Computed values

GFN1-xTB (tight binding) run on PtS4Zr, two-dimensional (2D) nanosheet, -1% uniaxial strain in its plane, at right angles to a shortest lattice vector finished: calculated minimum direct energy gap = 0.923 eV
DFT-LDA run on CuCdGaO3 (space group P3m1) (remark: doubtful: the average over energy may be far from the value at the Fermi level itself, and can even change the other way) finished: density of electronic states g(E) within roughly 0.2 eV on either side of the Fermi level = 0.577 states/eV per atom
GGA-PBEsol run on tetragonal Au4O4V (space group I-42m), +2% uniaxial strain along [001] finished: density of electronic states g(E) within roughly 0.2 eV on either side of the Fermi level = 0.367 states/eV per atom, energy difference ΔE with respect to the unstrained lattice = 0.903 meV per atom, uniaxial stress (tension positive) = 1.090 GPa
DFT-LDA run on rhombohedral Mg2Se5Zn3 (space group R3m) finished: me* = 0.11 m_0
GGA-PBEsol run on monoclinic S5Se2Sn4Te (space group Cm) finished: cell length a = 12.73 Å, b lattice parameter = 7.672 Å, c-axis length = 7.396 Å, theoretical density = 5.099 g cm⁻³, mean nearest-neighbour (NN) spacing = 2.625 Å, β angle of the conventional unit cell = 123.9 deg
GGA-PBE run on Cs2SnI6 (space group Fm-3m) finished: νH = 0.288, polycrystalline longitudinal sound velocity = 1.627 km/s, polycrystalline transverse sound velocity = 0.888 km/s, Debye characteristic temperature from elastic data = 80.78 K
GGA-PBEsol run on wurtzite ZnO (space group P63mc), at 10 GPa finished: calculated minimum direct energy gap = 0.804 eV [experimental value: ZnO (P63mc) at ambient pressure: band gap 3.2 eV (bulk)]
PET-OMat-S (machine-learned potential) run on orthorhombic B2CCdGe (space group Pmn21) finished: isotropic shear modulus μ (Hill approximation) = 43.48 GPa, E_VRH = 112.3 GPa